DFT results

Crystal & Symmetry & System & Functional & Remark & Result \\
\hline
sublimation 1/2 Ga2(C7H13N2)2(Me)4(s) → GaC9H19N2(g) (C7H13N2 has SMILES CC(C)[N-]C1=NCCC1) & - & molecular solid in P21/c, primitive cell of 2 formula units, assumed to pack like the corresponding aluminum compound & rev-vdW-DF2 & this method missed its lab check on differences between like compounds; this functional's sublimation energies depend on the pseudopotentials & E$_{sub}$ (no ZPE or thermal corrections) 118.0 kJ mol⁻¹; heat of sublimation at 298 K 111.1 kJ mol⁻¹ \\
diamond cubic Si & Fd-3m & C on Si's site next to a vacancy of Si, charge +1, spin 1/2, about C3v symmetry & HSE & sensitive to the k-mesh & summed spin population Σρ(C) 0.56 electrons; summed spin population Σρ(Si) 0.44 electrons \\
bare Ag(111) & - & ordered monolayer of the thiol C18H38S (R-SH → RS* + ½ H2, R = octadecyl) & rev-vdW-DF2 & not checked against measurements; without the metal adatoms that real thiolates bind; a small difference, which magnifies errors & incremental reaction energy per added molecule (3.97 → 4.63 nm⁻², negative if exothermic) -2.2 eV; incremental reaction energy per added molecule (4.63 → 5.56 nm⁻², negative if exothermic) -2.2 eV \\
gas-phase reaction AlH2(Me-amd) → AlH(CH3NC(CH2)NCH3) + H2 & - & Me-amd: N,N'-dimethylacetamidinate & RPBE//PBE0-D3(BJ) & the same calculation in ωB97M-V missed its lab check & reaction enthalpy at 298 K 141.5 kJ mol⁻¹ \\
oxygen interstitial close to the amorphous HfO$_{2}$/amorphous In$_{3}$GaZn$_{2}$O$_{8}$ interface & - & 1.0 Å into the amorphous HfO2 from interface 1, bonded to 1 In + 2 O at charge +2, bonded to 1 Hf + 1 In + 1 Zn at charge -2 & HSE & one site in one model & total spin magnetisation in charge state -2 0.00 μB; d(O–Zn), shortest bond of the O atom, q = -2 1.955 Å; intrinsic atomic orbital (IAO) partial charge of O in charge state -2 -0.98 e \\
a free-standing (001) film of 5 cation layers cut from β (C2/m) Ga2O3 & - & indexed on a 12.2 × 3.0 × 5.8 Å cell, bare & r²SCAN+rVV10 & the same calculation in HSE06 missed its lab check; the k-mesh can miss a band edge & ionization energy from the bulk VBM at the surface with the higher vacuum level 8.59 eV; IP (bulk VBM, lower-vacuum-level side) 8.44 eV \\
bare TiN(100) slab & - & reaction RuO4 → RuO3* + O* at a full inhibitor layer of ethanethiol (bound by EtSH → C2H5S* + ½ H2; 5.0 per nm²), less one molecule per cell,, cell footprint 1.78 nm² & r²SCAN+rVV10 & not checked against measurements; its electronic state is in doubt; other bonds change too; the inhibitors move aside, over an unknown barrier & E$_{TS}$ relative to the separated reactants -5.65 eV; activation barrier from the adsorbed state 1.14 eV; change in transition-state energy on inhibition, inhibited minus uninhibited, most favourable site on each surface 1.34 eV; ΔE, separated reactants → adsorbed products -5.90 eV \\
the reaction Ru(CH3C(O)CC(CH3)O)* → Ru* + CH3C(O)CC(CH3)O* on Al-terminated RuAl(100) & - & - & RPBE//rev-vdW-DF2 & this method puts whole depositions too far uphill & reaction energy for separately adsorbed reactants and products -0.72 eV \\
amorphous InGaZnO4 of low density (5.24 g/cm³) & - & In atom (neighbours O at 2.11, 2.13, 2.14, 2.17, 2.24 and 2.26 Å; nearest metal In at 2.98 Å; 3.39 Å from the defect) at interstitial H (charge 0; as H on metal; nearest metals Zn at 1.7 Å, Zn at 2.3 Å, Zn at 2.9 Å, Ga at 3.1 Å and In at 3.4 Å) & HSE06 on r²SCAN geometries & a learned potential made the glass; this method's Ga and In couplings were 30 to 70% too small in two measured radicals; the isotropic part lacks core polarization; this form is never the stable one in HSE06 & ¹¹⁵In Fermi contact hyperfine coupling -22.6 MHz; principal value of A(¹¹⁵In) with the smallest magnitude -22.1 MHz; principal hyperfine parameter A$_{ii}$ of ¹¹⁵In (second largest in magnitude) -22.7 MHz; strongest principal hyperfine coupling to the indium-115 nucleus -22.9 MHz \\
clean β-Si$_{3}$N$_{4}$(0001) surface & - & surface Si atom (bonded to 3 N, and to C of the adsorbate; 0.2 Å below the adsorbate-free surface's top heavy atom) beside intact adsorbed AlMe2Cl, adsorbate coverage of 0.67 per nm² & r²SCAN ΔSCF on r²SCAN+rVV10 geometries & its lab check passed, but had no case like this; the surface is metastable, as it has a lower form; at best metastable, as a reacted form is lower & silicon 2p3/2 ionisation energy referred to the adsorbate-free surface's vacuum level after calibration against a single measured line 106.48 eV; E$_{B}$(Si 2p3/2) − E$_{B}$(substrate Si 2p3/2) -0.33 eV; initial-state contribution to the substrate-referenced silicon 2p3/2 binding-energy shift -0.35 eV; screening component of the substrate-referenced silicon 2p3/2 binding-energy shift 0.02 eV \\
gas-phase dissociative ionization e⁻ + RuMe(CO)2 → Ru(CO)2⁺ + CH3 + 2 e⁻ & - & - & B2GP-PLYP-D3(BJ)//ωB97X-D3(BJ) & not checked against measurements & thermodynamic threshold (T = 0 K) 9.79 eV \\
gas-phase dissociative electron attachment e⁻ + EtPO3H2 → CH3CH2P(O)OH + OH⁻ & - & parent molecule: ethylphosphonic acid & B2GP-PLYP-D3(BJ)//ωB97X-D3(BJ) & not checked against measurements & thermodynamic threshold (T = 0 K) 3.29 eV \\